With ωB97M-V/SMD//B3LYP-D4, we obtain for the second intermediate in the aqueous cleavage of the Ge-Si bond of Ge(OSiH3)2(SiH3)-SiH3 (a cluster model of SiGe under its native oxide) by F⁻ (3 further explicit waters, etchant at 1 mol/L, associative path; at this point: with the bond broken and a new group on the center) a q$_{IAO}$(central Ge) of 1.31 e, a leaving Si atom charge (IAO) of -0.26 e and a Wiberg bond index of the newly formed Ge–F bond of 0.44.

Calculations on the fifth transition state in the aqueous cleavage of the Ge-Si bond of Ge(SiH3)F2-SiH3 (a cluster model of SiGe) by HF2⁻ (3 further explicit waters, etchant at 1 mol/L, associative path; at this point: 2 H transfers) with ωB97M-V/SMD//B3LYP-D4 yield a q$_{IAO}$(central Ge) of 1.47 e and a leaving Si atom charge (IAO) of -0.24 e.

Calculations on the third transition state in the aqueous oxidation of the Ge-Si bond of Ge(GeH3)(SiH3)(OH)-SiH3 (a cluster model of SiGe) by H2O2 (3 further explicit waters, etchant at 1 mol/L, multistep oxidation; at this point: Ge-O forms and O-O breaks) with ωB97M-V/SMD//B3LYP-D4 yield a q$_{IAO}$(central Ge) of 0.02 e, a leaving Si atom charge (IAO) of 1.02 e and a bond order (Wiberg) of the nascent Ge–O bond of 0.13.

With ωB97M-V/SMD//B3LYP-D4, we obtain for the third transition state in the aqueous cleavage of the Ge-Sn bond of GeH3-SnH3 (a cluster model of GeSn) by HF2⁻ (3 further explicit waters, etchant at 1 mol/L, direct path with no adduct; at this point: H transfer) a q$_{IAO}$(central Ge) of 0.85 e and a leaving Sn atom charge (IAO) of 0.10 e.

Calculations on the fourth transition state in the aqueous cleavage of the Ge-Sn bond of GeF3-SnH3 (a cluster model of GeSn) by HF (3 further explicit waters, etchant at 1 mol/L, associative path; at this point: H transfer) with ωB97M-V/SMD//B3LYP-D4 yield a q$_{IAO}$(central Ge) of 1.95 e and a leaving Sn atom charge (IAO) of -0.07 e.

With ωB97M-V/SMD//B3LYP-D4, we obtain for the second transition state in the aqueous cleavage of the Ge-Ge bond of Ge(SiH3)2(OH)-GeH3 (a cluster model of SiGe) by F⁻ (3 further explicit waters, etchant at 1 mol/L, direct path with no adduct; at this point: H transfer) a q$_{IAO}$(central Ge) of 0.87 e and a leaving Ge atom charge (IAO) of -0.08 e.

Calculations on the second reaction intermediate of Ge-Si bond breaking in the wet etching of SiGe by aqueous OH⁻ (cluster model Ge(SiH$_3$)(OH)$_2$-SiH$_3$) (3 further explicit waters, etchant at 1 mol/L, associative path; at this point: with the bond broken and a new group on the center) with ωB97M-V/SMD//B3LYP-D4 yield a q$_{IAO}$(central Ge) of 1.31 e and a leaving Si atom charge (IAO) of -0.28 e.

With ωB97M-V/SMD//B3LYP-D4, we obtain for the intermediate in the aqueous oxidation of the Ge-Ge bond of Ge(GeH3)3-GeH3 (a cluster model of germanium) by HO2⁻ (3 further explicit waters, etchant at 1 mol/L, multistep oxidation; at this point: with the bond broken and nothing in its place) a q$_{IAO}$(central Ge) of -0.42 e and a leaving Ge atom charge (IAO) of 0.80 e.

Calculations on the second reaction intermediate of Ge-Sn bond breaking in the wet etching of GeSn by aqueous HF$_2$⁻ (cluster model GeH$_3$-SnH$_3$) (3 further explicit waters, etchant at 1 mol/L, direct path with no adduct; at this point: with the bond broken and a new group on the center) with ωB97M-V/SMD//B3LYP-D4 yield a q$_{IAO}$(central Ge) of 0.84 e and a leaving Sn atom charge (IAO) of -0.16 e.

With ωB97M-V/SMD//B3LYP-D4, we obtain for the second intermediate in the aqueous cleavage of the Ge-Ge bond of GeH(GeH3)F-GeH3 (a cluster model of germanium) by HF2⁻ (3 further explicit waters, etchant at 1 mol/L, associative path; at this point: with the bond broken and a new group on the center) a q$_{IAO}$(central Ge) of 1.11 e and a leaving Ge atom charge (IAO) of -0.39 e.

Calculations on the intermediate in the aqueous cleavage of the Ge-Ge bond of GeH2(GeH3)-GeH3 (a cluster model of germanium) by water (helped by ethylenediamine) (3 further explicit waters, etchant at 1 mol/L, direct path with no adduct; at this point: with the bond broken and a new group on the center) with ωB97M-V/SMD//B3LYP-D4 yield a q$_{IAO}$(central Ge) of 0.67 e, a leaving Ge atom charge (IAO) of -0.39 e and a Wiberg bond index of the newly formed Ge–O bond of 0.71.

Calculations on the fourth transition state in the aqueous cleavage of the Ge-Si bond of Ge(OH)2F-SiH3 (a cluster model of SiGe) by HF2⁻ (3 further explicit waters, etchant at 1 mol/L, associative path; at this point: 2 H transfers) with ωB97M-V/SMD//B3LYP-D4 yield a q$_{IAO}$(central Ge) of 1.87 e and a leaving Si atom charge (IAO) of -0.26 e.

Calculations on the third transition state in the aqueous cleavage of the Ge-Si bond of Ge(SiH3)(OH)2-SiH3 (a cluster model of SiGe) by OH⁻ with N(CH3)4⁺ (3 further explicit waters, etchant at 1 mol/L, its parts already together, associative path; at this point: H transfer) with ωB97M-V/SMD//B3LYP-D4 yield a q$_{IAO}$(central Ge) of 1.29 e and a leaving Si atom charge (IAO) of -0.02 e.

Calculations on the second intermediate in the aqueous cleavage of the Ge-H bond of GeH(GeH3)2-H (a cluster model of germanium) by water (helped by ethylenediamine) (3 further explicit waters, etchant at 1 mol/L, associative path; at this point: with the bond broken and a new group on the center) with ωB97M-V/SMD//B3LYP-D4 yield a q$_{IAO}$(central Ge) of 0.56 e, a leaving H atom charge (IAO) of -0.57 e and a Wiberg bond index of the newly formed Ge–O bond of 0.74.

Calculations on the second intermediate in the aqueous cleavage of the Ge-Si bond of Ge(OH)2F-SiH3 (a cluster model of SiGe) by water (3 further explicit waters, in pure water, associative path; at this point: with the bond broken and a new group on the center) with ωB97M-V/SMD//B3LYP-D4 yield a q$_{IAO}$(central Ge) of 1.84 e and a leaving Si atom charge (IAO) of -0.21 e.

Calculations on TS3 for Ge–Si bond cleavage in Ge(SiH$_3$)(OH)$_2$-SiH$_3$ (SiGe cluster model) by aqueous NH$_2$O⁻ (3 further explicit waters, etchant at 1 mol/L, associative path; at this point: H transfer) with ωB97M-V/SMD//B3LYP-D4 yield a q$_{IAO}$(central Ge) of 1.27 e and a leaving Si atom charge (IAO) of -0.04 e.